Computed values

Compound	Space group	System	Theory	Result
PbGa2O5	Cmcm	-	HSE	magnetization M 0.0 Bohr magnetons per atom
Ca4In2O	I41/amd	-	r2SCAN+rVV10	density 4.09 g cm⁻³; energy relative to the most stable decomposition products 22 meV per atom; cohesion energy 3.72 eV atom⁻¹; density of states at the Fermi level 0.13 per eV per atom
MgK2Te2	Ibam, No. 72	-	r2SCAN+rVV10	density 3.22 g cm⁻³; energy relative to the most stable decomposition products -24 meV per atom; cohesion energy 2.97 eV atom⁻¹
Y3Si6N11	P4bm, No. 100	copper at an interstitial site (Cu_i)	the study of a defect (r2SCAN, against HSE06's band edges)	ΔHf of the defect at EF = E_VBM + Eg/2 in its most favorable growth limit 1.40 eV; interstitial E_f at EF = Eg/2 (elemental chemical potential) 1.40 eV
Nb3W2B6	Cmmm	(101) surface	r²SCAN	surface energy γ 2.7 J/m²
Sc2Zr5O13	R3	-	DD-r2SCANH with spin-orbit coupling	calculated energy band gap 6.2 eV
Y2MoO6	C2/c	-	the study of doping limits (r2SCAN, against HSE06's band edges)	n-type dopability limit below the conduction-band minimum (CBM) -0.04 eV; lowest Fermi level attainable by p-type doping, referenced to the VBM 1.27 eV
Sc4Pd3Cu	P4/mmm	-	r²SCAN	mean energy for a set of vacant lattice sites 1.26 eV